1. OH/H-terminated Ge(100)-(2×1) (one of each per dimer, all OH on one side of the row), etch step (*Ge)2(*GeH)Ge(OH) + HF(g) + H2O(g) → (*Ge)(*GeH)GeF(OH) + *GeH + H2O(g) (HF breaking the Ge-Ge back bond, with H2O as the proton's relay), Ge centre, initial d(Ge–O) = 1.80 Å, d(Ge–Ge) = 2.44, 2.45, 2.52 Å, breaking the bond initially 2.44 Å long, 1.28 nm² cell: rev-vdW-DF2//r2SCAN+rVV10 (remark: r2SCAN+rVV10 missed its lab check on barriers; a higher saddle may lie on the way) forward barrier from the adsorbed state 2.00 eV, transition state energy ETS referenced to the free reactants 0.46 eV, transition-state energy relative to the adsorbed products 1.06 eV
2. reaction Ru(cymene)(tmm)* + O* → Ru(cyclo[C(C(CH3)2)CHCHC(CH3)CHCH])(tmm)* + OH* on Ru(0001) precovered with 7.5 O per nm², 1.59 nm² cell, cymene: p-cymene, tmm: trimethylenemethane: rev-vdW-DF2 d(C–H) at the transition state for the bond being cleaved 1.39 angstrom, length of the forming H-O bond in the transition state 1.17 angstrom, magnitude of the imaginary frequency at the transition state in the rigid-slab approximation 1040 1/cm, transition-state net Bader charge of the adsorbate -0.12 e, ZPE correction to the forward barrier -0.12 eV
3. aqueous cleavage of the Si-Si bond of SiH(OH)-Si on an edge of a ten-atom silicon cage capped with H, as on a (100) face (a cluster model of silicon), by water (helped by H3PO4), 1 M etchant, 3 more waters treated explicitly, associative channel: PBE0-D3(BJ)/SMD//B3LYP-D4 (remark: this method missed its lab check; in ωB97M-V/SMD it lies below a neighboring minimum, so is no barrier from that side) Gibbs activation energy ΔG‡ of TS1 measured from the separate reactants (2 H transfers with formation of the Si-O bond, 25 °C) 73.7 kJ mol⁻¹
4. β-Si3N4 (0001) with 6.0 NH2 and 6.0 NH per square nanometre, in which 4.0 NH2 per square nanometre have been exchanged for Cl, one impact of a neutral 25 eV Ar atom, θ = 0°, aim point 0.1 Å from the topmost Si atom, impact parameters 0.53 Å to H at 0.8 Å above the top and 0.93 Å to N at the top, T = 0 K, depth positive below the host's topmost atom and negative above: r2SCAN molecular dynamics (remark: one trajectory, not a mean) projectile depth at 35 fs -0.57 angstrom, projectile depth at 46.2 fs -0.02 angstrom, projectile depth at 92.8 fs -0.65 angstrom, projectile depth at 107.6 fs -1.23 angstrom, projectile depth at 120.8 fs -1.80 angstrom, projectile depth at 146.6 fs -2.95 angstrom